Calculations on a free-standing (-111) slab of monoclinic (P21/c) HfO2 with 5 cation layers (H2O coverage of 3 per 44 Å² on each side) with one-shot HSE06 on r2SCAN+rVV10 orbitals and geometries (remark: this method missed its lab check; sensitive to the arrangement of H; the k-mesh can miss a band edge) yield an average bulk-referenced IP of the two surfaces of 6.82 eV.
Calculations on a freestanding Hf0.5Zr0.5O2 membrane with (110) faces and 8 cation layers, derived from the polar oIII polymorph (Pca2_1) (c-axis polarization, alternating hafnium and zirconium planes, H2O uptake of 3 per 37 Å² per side) with one-shot HSE06 on r2SCAN+rVV10 orbitals and geometries (remark: this method missed its lab check; sensitive to the arrangement of H; the k-mesh can miss a band edge) yield an average bulk-referenced IP of the two surfaces of 6.60 eV.
Calculations on an unsupported 5-cation-layer ZrO2 (100) slab cleaved from the antipolar Pbca phase (10.1 x 5.3 x 5.1 Å reference cell for hkl, uncovered surfaces) with HSE06 on r2SCAN+rVV10 geometries (remark: not checked against measurements; it may have no barrier to the lower form; only metastable; the k-mesh can miss a band edge) yield an ionisation energy on the higher-vacuum-level side of 8.11 eV, an E_vac − E_VBM at the surface with the lower E_vac of 8.01 eV, an E_vac − E_CBM at the surface with the higher vacuum level of 3.25 eV, a depth of the conduction band minimum below the lower of the two surface vacuum levels of 3.16 eV and a theoretical VBM–CBM gap (counting any surface states) of 4.8 eV.